DFT results

Q: What does PBE give for the (0001) face of rhombohedral elemental bismuth [R-3m, #166] (15.3 Å film) (remark: doubtful)?
A: The average DOS within approximately ±0.2 eV of the Fermi level is 0.134 states/eV per atom.

Task: estimate the HSEsol result for the (1 1 0) face of cubic barium dichloride (12.9 Å film).
Answer: ionization potential 7.10 eV

Q: What does AM05 give for a (110) film of GeNiSi (about 8 Å thick, with V for the outermost Si)?
A: The workfunction is 4.09 eV.

Q: What does r²SCAN give for orthorhombic AuIn2AgSn [Amm2, #38] (remark: doubtful: it includes the strain energy of another functional's geometry)?
A: The formation energy per atom is 0.03 eV per atom.

Task: estimate the MACE-MPA-0+D3(BJ) (machine-learned potential) result for an atomically thin sheet of monoclinic Zr3S4Se2 [C2/m, #12] (2 layers).
Answer: energy of cleavage 0.42 J m-2

Q: What does PBEsol give for a neutral C vacancy (site 4 of 5) in MoSi4C5 [R3m] (40-atom cell)?
A: The average DOS within approximately ±0.4 eV of the Fermi level is 0.263 states/eV per atom.

Task: estimate the PBEsol result for zinc-blende scandium(III) nitride [F-43m, #216].
Answer: a 4.839 Å

Q: What does r²SCAN give for the (0 0 1) face of B1 caesium iodide (11.4 Å film)?
A: The electron affinity is 1.06 eV.
When CsI (Pm-3m) is measured, the electron affinity is 0.1 eV.